With r2SCAN meta-GGA, we obtain for the (0001) surface of hexagonal Ir₃B (P6₃/mmc) a surface energy per unit area of 2.35 J/m^2.
With r2SCAN meta-GGA, we obtain for Nd2Rh2Al (Cmce) an atomic volume of 21.5 Å^3/atom.
Calculations on the (10-10) surface of Ni3HgIn2 (P6/mmm) with r2SCAN meta-GGA yield an E_ad (intact CO₂, r2SCAN) of -0.22 eV.
With derived from HSE06, and from the study of self-trapping (r2SCAN, with the carrier's self-interaction removed), with any spin-orbit correction, we obtain for rhombohedral SrCaBiTaO₆ (R3) a calculated energy gap, corrected for any spin-orbit coupling, minus the depth of the self-trapped hole (STH) state measured from the VBM of 1.84 eV.
Calculations on tetragonal Sc₅GaS₄ (I4/m) with r2SCAN meta-GGA yield a magnetic moment per atom of 0.00 μB per atom.
Calculations on orthorhombic Ni₁₃Pd₄PtIn₆N₄ (Pmm2) with r2SCAN meta-GGA yield an atomic volume of 12.5 Å^3/atom.
With r2SCAN meta-GGA, we obtain for the (101) surface of orthorhombic Ca₂₄Mg₇PtO₃₂ (Fmmm) a surface energy per unit area of 0.76 J/m^2.
Calculations on the (100) surface of tetragonal Zr₂Ni₂Sn (P4₂/mnm) (without spin polarization) with r2SCAN meta-GGA yield a surface energy per unit area of 1.99 J/m^2.
Calculations on tetragonal ZrPt₅Al (P4/mmm) with r2SCAN meta-GGA yield a theoretical density of 15.97 g/cm3, a formation energy with respect to competing phases of 13 meV atom⁻¹, an E_coh per atom of 6.40 eV atom⁻¹ and an electronic DOS g(E_F) of 0.27 per eV per atom.
Calculations on cubic LaYCu₆Ga₄Rh₄O₂₄ (Fd-3) with r2SCAN meta-GGA yield a magnetic moment per atom of 0.00 μB per atom.
With r2SCAN meta-GGA, we obtain for Chevrel-phase SnMo₆S₈ a theoretical density of 5.57 g/cm3, a formation energy with respect to competing phases of 29 meV atom⁻¹, an E_coh per atom of 4.80 eV atom⁻¹ and an electronic DOS g(E_F) of 0.70 per eV per atom.
Calculations on orthorhombic BeSiAs₂ (Pna2₁) with HSE06 with spin-orbit coupling yield a calculated electronic band gap of 1.44 eV.